Calculated properties

| Compound | Symmetry | Case | Method | Neptunium isomer shift referenced to NpAl$_{2}$ [mm/s] |
|---|---|---|---|---|
| Li$_{3}$AgNp$_{2}$Se$_{6}$ | C2/m, #12 | 237Np Mössbauer spectrum | r2SCAN | 0.00 |